At the optB88-vdW on rev-vdW-DF2 geometries level, an ordered monolayer of the carboxylic acid C13H23F3O2 (R-COOH → RCOO* + ½ H2, R = 12,12,12-trifluorododecyl) on clean copper (111) surface (areal density 3.04 nm⁻², 1-molecule supercell) (remark: this kind of calculation missed its lab check; such changes were mostly too negative; noisy by about 0.05 eV) shows a work function difference (coated minus uncoated) of -0.19 eV.

At the rev-vdW-DF2 level, an ordered monolayer of the thiol C11H22S (R-SH → RS* + H*, R = undec-10-enyl, H* on a surface anion) on HfO2(-111) (monoclinic, clean surface) (areal density 2.29 nm⁻², 1-molecule supercell) (remark: this kind of calculation missed its lab check; such changes were mostly too negative) shows a coating-induced work function change Δφ from the vacuum level shift under flat-band conditions of -0.75 eV.

At the r²SCAN+rVV10 on rev-vdW-DF2 geometries level, an ordered monolayer of the phosphonic acid C11H25O4P (R-PO(OH)2 → RPO3H* + H*, R = 11-hydroxyundecyl, H* on a surface anion) on clean α-Al2O3(0001) surface (areal density 3.41 nm⁻², 2-molecule supercell) (remark: this kind of calculation missed its lab check; such changes were mostly too negative; protons moved, so the layer isn't quite the equation's product; includes a rearrangement of the surface) shows a coating-induced work function change Δφ from the vacuum level shift under flat-band conditions of 0.44 eV.

At the BEEF-vdW on rev-vdW-DF2 geometries level, an ordered monolayer of the thiol C10H5F17S (R-SH → RS* + H*, R = 1H,1H,2H,2H-perfluorodecyl, H* on a surface anion) on clean (101) facet of anatase-phase TiO2 (areal density 2.07 nm⁻², 2-molecule supercell) (remark: this kind of calculation missed its lab check; such changes were mostly too negative; protons moved, so the layer isn't quite the equation's product) shows a coating-induced work function change Δφ from the vacuum level shift under flat-band conditions of -0.24 eV.

At the rev-vdW-DF2 level, an ordered monolayer of the phosphonic acid C10H6F17O3P (R-PO(OH)2 → RPO3H* + ½ H2, R = 1H,1H,2H,2H-perfluorodecyl) on clean tungsten (110) surface (areal density 2.36 nm⁻², 1-molecule supercell) (remark: this kind of calculation missed its lab check; such changes were mostly too negative) shows a work function difference (coated minus uncoated) of -1.88 eV.

At the r²SCAN+rVV10 on rev-vdW-DF2 geometries level, an ordered monolayer of the thiol C12H10S (R-SH → RS* + ½ H2, R = biphenyl-4-yl) on bare Mo(110) (4.09 molecules per nm², 2 per cell) (remark: this kind of calculation missed its lab check; such changes were mostly too negative) shows a work function difference (coated minus uncoated) of -1.63 eV.